potassium lithium silver chloride K₂LiAgCl₄ in No. 74
functional: HSE06
theoretical least direct gap: 4.78 eV
theoretical band gap with spin-orbit coupling: 4.62 eV

yttrium bismuth palladium selenide YBiPdSe₃ in No. 63
functional: r2SCAN+rVV10
mean Bader charge (Y): 1.90 e
mean Bader charge (Bi): 0.97 e
mean Bader charge (Pd): -0.21 e
mean Bader charge (Se): -0.89 e

barium manganese tin selenide BaMnSn₂Se₄ in No. 63
functional: r2SCAN+rVV10
mean Bader basin volume (Ba): 28.1 Å³
mean Bader basin volume (Mn): 14.2 Å³
mean Bader basin volume (Sn): 23.8 Å³
mean Bader basin volume (Se): 34.1 Å³

lanthanum rhodium phosphide La₂Rh₄P₃ in No. 119
functional: r2SCAN
unscreened plasma energy of free electrons: 2.14 eV
least unscreened plasma energy over polarisations: 1.17 eV
lowest plasmon: 15.46 eV
sunlight absorbed by an opaque piece: 49 %
daylight through a 10 nm film: 28 %
width of hyperbolic range: 0.00 eV